Task: estimate the DFT-HSE06 result for Ti substituting for Hf in polar orthorhombic HfO$_{2}$ (Pca2$_{1}$, #29) (total spin moment of 1 μB in the +1 charge state and 0 μB in the 0 charge state) (remark: the same atoms are lower as another defect; from an extrapolated curve; such barriers missed their lab check, and real ones can be far lower).
Answer: classical capture barrier from the configuration-coordinate curves (hole capture at charge 0) 0.10 eV and Marcus capture barrier (hole capture at charge 0) 0.12 eV

Q: What does DFT-HSE06 give for Cr on a lattice site in Si (total spin moment of 2 μB in the 0 charge state and 3 μB in the -1 charge state) (remark: may be a broken-symmetry spin state; from an extrapolated curve; such barriers missed their lab check, and real ones can be far lower)?
A: The classical capture barrier from the configuration-coordinate curves (electron capture at charge 0) is 0.03 eV.

Task: estimate the DD-r2SCAN result for a Rh interstitial defect in gallium nitride GaN (total spin moment of 2 μB in the +1 charge state and 1 μB in the 0 charge state) (remark: one vibration describes it poorly; such barriers missed their lab check, and real ones can be far lower).
Answer: classical capture barrier from the configuration-coordinate curves (electron capture at charge +1) 0.16 eV

Q: What does HISS give for a defect pair of a H interstitial defect and an O interstitial defect in β-Si$_{3}$N$_{4}$ (overall spin moment 1 μB when the defect charge is -2, 0 μB when it is -3, metastable arrangement when it is -2) (remark: one charge is never the lowest (negative U); the pair isn't bound at some charges; such barriers missed their lab check, and real ones can be far lower)?
A: The classical capture barrier from the configuration-coordinate curves (electron capture at charge -2) is 0.34 eV, the Marcus capture barrier (electron capture at charge -2) is 0.39 eV and the Marcus capture barrier (hole capture at charge -3) is 0.26 eV.